Simulation summary

Formula & System & Functional & Remark & Result \\
\hline
2,4-dimethyl-1,3-pentadiene adsorbed on α-cristobalite SiO2(101) with 4.9 single silanols per nm² & intact molecule, surface coverage 0.61 nm^-2 & HSE06-D3//r²SCAN+rVV10 & the same calculation in r2SCAN+rVV10 missed its lab check & adsorption energy E$_{ads}$ (negative = exothermic) -0.79 eV \\
Ti(OMe)4 adsorbed on hydroxylated α-Al2O3(0001), with 15.3 bridging OH per nm² & intact molecule, surface coverage 0.73 nm^-2 & r²SCAN+rVV10 & not checked against measurements; counts from the monomer, though the vapour can be largely dimers & adsorption energy E$_{ads}$ (negative = exothermic) -1.41 eV \\
HfCp(NMe2)3 adsorbed on Si(110), with one H on each top Si atom & intact molecule, surface coverage 0.80 nm^-2 & ωB97M-V//r²SCAN+rVV10 & not checked against measurements & adsorption energy E$_{ads}$ (negative = exothermic) -0.75 eV \\
InMe3 adsorbed on fluorinated monoclinic HfO2(-111), with 18.3 F per nm² & intact molecule, surface coverage 0.76 nm^-2 & RPA@PBEsol//r²SCAN+rVV10 & not checked against measurements; partly dissociated, with a bond stretched by over 18%; the surface is metastable, as it has a lower form; at best metastable, as a reacted form is lower in r2SCAN+rVV10; a bond of the surface opens & adsorption energy E$_{ads}$ (negative = exothermic) -0.86 eV \\
SiCl3OC(CH3)(CHC(CH3)(O)) adsorbed on Si-terminated MnP-type RhSi(011) (axes b < a < c) & - & optB88-vdW//rev-vdW-DF2 & the same calculation in rev-vdW-DF2 missed its lab check; a lower, chelated state may have been missed & E$_{ads}$ (negative if bound) -2.31 eV; ΔE$_{form}$ against gas-phase CH$_4$, H$_2$O, SiH$_4$, HCl and H$_2$ -0.03 eV \\
BCl$_3$ adsorbed on amorphous Si$_3$N$_4$ with 4.3 NH$_2$ and 4.3 NH per nm² & intact molecule, surface coverage 0.86 nm^-2 & HSE06-D3//r²SCAN+rVV10 & not checked against measurements; one small patch, and a learned potential made the glass; the surface is metastable, as it has a lower form & adsorption energy E$_{ads}$ (negative = exothermic) -1.96 eV \\
CF$_2$O(ads) on Rh(111) & - & optB88-vdW//rev-vdW-DF2 & the same calculation in rev-vdW-DF2 missed its lab check & E$_{ads}$ (negative if bound) -0.61 eV; ΔE$_{form}$ (ref. H$_2$O(g), CH$_4$(g), HF(g), H$_2$(g)) 2.07 eV \\
cyclic C(CHCH$_2$)CHCHCHCHCH adsorbed on the Ru(10$\bar{1}$5) surface & - & RPBE//rev-vdW-DF2 & the same calculation in rev-vdW-DF2 missed its lab check & E$_{ads}$ (negative if bound) -1.86 eV; E$_f$ (vs. CH$_4$(g), H$_2$(g)) 7.96 eV \\
MoH2Cp2 adsorbed on Mo(110) precovered with 11.4 O per nm² & periodic surface cell of 1.75 square nanometres & rev-vdW-DF2 & this method missed its lab check on clean surfaces; the layer has a lower arrangement that the search missed & E$_{ads}$ (negative if bound) -1.99 eV \\
Al(CH3CH(CH2)CH3)2(CH2CHCH2) adsorbed on Al/Ni-terminated NiAl(110) & - & rev-vdW-DF2 & this method missed its lab check; some starts fell apart, so it may be short-lived & E$_{ads}$ (negative if bound) -1.59 eV; E$_{form}$ (ref. Al(s), CH$_4$(g), H$_2$(g)) 6.89 eV \\
atomic F adsorbed on hydroxylated monoclinic ZrO2(-111), with 2.3 terminal OH, 2.3 bridging OH and 2.3 H2O per nm² & adsorbate surface density 0.75 × 10¹⁸ m⁻² & rev-vdW-DF2//r²SCAN+rVV10 & not checked against measurements & adsorption energy E$_{ads}$ (negative = exothermic) -2.83 eV; ΔE$_{ads}$ relative to ½ F$_2$(g) -1.66 eV \\
trisilylamine adsorbed on Ge(100)-(2×1), with one H on each dimer atom & intact molecule, surface coverage 0.78 nm^-2 & rev-vdW-DF2//r²SCAN+rVV10 & not checked against measurements & adsorption energy E$_{ads}$ (negative = exothermic) -0.41 eV \\
aniline adsorbed on fluorinated β-Ga2O3(010), with 2.9 terminal F and 8.7 bridging F per nm² & intact molecule, surface coverage 0.73 nm^-2 & HSE06-D3//r²SCAN+rVV10 & not checked against measurements; the surface is metastable, as it has a lower form; a bond of the surface opens & adsorption energy E$_{ads}$ (negative = exothermic) -2.24 eV \\
HCHO on Al-terminated θ-CuAl$_2$(001) & - & r²SCAN+rVV10//rev-vdW-DF2 & the same calculation in rev-vdW-DF2 missed its lab check & E$_{ads}$ (negative if bound) -2.84 eV; formation energy relative to CH$_4$(g), H$_2$O(g) and H$_2$(g) -0.23 eV \\
adsorbed Cr(CO)$_6$ on clean Pnma NiSi(010), with b the shortest cell edge & intact molecule, surface coverage 0.89 nm^-2 & vdW-DF2 & not checked against measurements; the thin slab distorts; the surface is metastable, as it has a lower form; at best metastable, as a reacted form is lower in r2SCAN+rVV10 & adsorption energy E$_{ads}$ (negative = exothermic) -0.22 eV \\